At the optB88-vdW//rev-vdW-DF2 level, the surface reaction WOCl₄_ad → WOCl₃_ad + Cl_ad on Si-terminated WSi₂(112) (tetragonal phase) in the presence of 12.1 coadsorbed O per nm² (A = 1.24 nm²) (remark: this method puts whole depositions too far uphill; the surface itself rearranges; it may split as it lands; the layer rearranges into a higher form than its reference, and a lower one may exist; an adsorbed state may be short-lived; may include a further rebuilding of the surface) shows a reaction energy (each species adsorbed separately) of 0.91 eV. According to RPBE//rev-vdW-DF2, Al(C₂H₅)Cl* → AlCl* + C₂H₅* on aluminum-terminated D0₂₃-phase ZrAl₃(110) (remark: this method puts whole depositions too far uphill) has a reaction energy (each species adsorbed separately) of 0.31 eV. According to rev-vdW-DF2//r2SCAN+rVV10, the etch step *InCl + HCl(g) → *InCl-Cl + H (on 1 P), where Cl is shared with In (HCl splitting its H-Cl bond; once the site has reacted with 1 HCl) on bare InP(110) surface (cell area 1.47 nm²) (remark: not checked against measurements; the product is barely a minimum) has a reaction energy (from the separated reactants to the product) of -0.67 eV. According to r2SCAN+rVV10, the reaction ZnEt* → Zn* + Et* (further dissociation; following ZnEt2 → ZnEt* + Et*; the grafted Zn is bonded to three Pt of the surface) on bare Pt(111) surface (surface supercell of 1.07 nm²) (remark: not checked against measurements; its electronic state is in doubt) has a reaction energy of -0.09 eV. According to optB88-vdW//rev-vdW-DF2, the reaction AlH(N(CH3)2)* → Al(N(CH3)2)* + H* on Al-terminated Ni2Al3(10-11) (remark: this method puts whole depositions too far uphill) has a reaction energy (each species adsorbed separately) of 0.09 eV. According to RPBE//rev-vdW-DF2, the reaction HfBr4* + SiH3* → HfBr3* + SiH3Br* on Si-terminated HfSi(210) (axes b < c < a) (remark: this method puts whole depositions too far uphill) has a reaction energy (each species adsorbed separately) of 0.27 eV. At the r2SCAN+rVV10//rev-vdW-DF2 level, the loss of one H atom from adsorbed CH₃OH to the Ru(0001) surface, leaving CH₂OH* and H*, at a C₂H₅ precoverage of 5.9 per nm² (A = 1.02 nm²) (remark: not checked against measurements) shows a reaction energy (each species adsorbed separately) of 0.09 eV. According to optB88-vdW//rev-vdW-DF2, the reaction Hf(CH3O)(MeCp)2(CH3)* → Hf(CH3O)(MeCp)(CH3)* + (MeCp)* on Hf/N-terminated HfN(100) (remark: this method puts whole depositions too far uphill) has a reaction energy (each species adsorbed separately) of -0.91 eV.